SiO2 on Si(001) (model 3), Si atom (bonded to 1 H at 1.49 Å and 3 Si at 2.31 to 2.36 Å; 0.9 Å into the Si from the interface) in a stack by PBEsol ΔSCF on HSE06 geometries (remark: atoms' shifts narrowly missed their lab check; one small model of the interface; the frozen core made Si's shifts 12% too large in test molecules) -> ΔE_B(Si 2p) referenced to the average line position inside the silicon -0.04 eV, initial-state component of the Si 2p chemical shift from the mean peak position inside the silicon -0.34 eV, screening contribution to the Si 2p binding energy shift relative to the average in the interior of the Si layer 0.30 eV